First-principles data

Q: What does r²SCAN+rVV10 with HSE06 band edges give for a phosphorus interstitial in hexagonal boron nitride (with the pure elements as reservoirs) (remark: a lower state may be missing; not checked against measurements)?
A: The ΔH_f (E_F = E_VBM + E_g/2) is 5.53 eV and the most stable charge state with the Fermi level at midgap is 0.00 e.

Q: What does r²SCAN+rVV10 with HSE06 band edges give for a nitrogen interstitial in monoclinic arsenic(III) selenide (with the pure elements as reservoirs) (remark: a lower state may be missing; not checked against measurements)?
A: The ΔH_f (E_F = E_VBM + E_g/2) is 1.84 eV and the most stable charge state with the Fermi level at midgap is -1 e.

Q: What does HSE06 give for tungsten substituting for zinc in sphalerite zinc telluride (with the pure elements as reservoirs) (remark: a hybrid suits this metal reservoir poorly; not checked against measurements)?
A: The ΔH_f (E_F = E_VBM + E_g/2) is 4.70 eV, the most stable charge state with the Fermi level at midgap is 0.00 e, the defect formation energy at the valence band maximum (q = +2) is 3.11 eV, the defect formation energy at the valence band maximum (q = +1) is 3.60 eV, the defect formation energy at the valence band maximum (q = 0) is 4.70 eV and the defect formation energy at the valence band maximum (q = -1) is 6.60 eV.

Q: What does rev-vdW-DF2 with HSE06 band edges give for indium substituting for dysprosium in C-type dysprosium(III) oxide (on the 8a site with 6 O neighbours at a mean 2.28 Å, with the pure elements as reservoirs) (remark: the guest's 4f shell is frozen; not checked against measurements)?
A: The ΔH_f (E_F = E_VBM + E_g/2) is 5.04 eV and the most stable charge state with the Fermi level at midgap is 0.00 e.